Ca2Ni2Zn(100) (space group Immm), 4.1 Å film | HSE03 (remark: doubtful) | work function: 3.1 eV